| formula | method | remark | highest zone-center phonon frequency [cm⁻¹] |
|---|---|---|---|
| cubic KSnI3 | r²SCAN | doubtful: the k-mesh, or the interpolation on it, may be too coarse; without LO-TO splitting | 33 |